First-principles data

- rock salt scandium monoarsenide in Fm$\bar{3}$m: PBE bulk modulus 86 GPa
- hexagonal TaCo$_6$Ge$_6$ in P6/mmm: LDA density of states within about 0.4 eV of the Fermi level 0.759 states/eV per atom